Computed values

1. Co2 Fe6 Ni1 Si3 (space group No. 44): hybrid DFT (HSE06) (remark: doubtful: the reference from which the result counts may be unsound) alloy formation enthalpy from the F-43m parent compounds Fe2CoSi and Fe2NiSi 5.818 meV per atom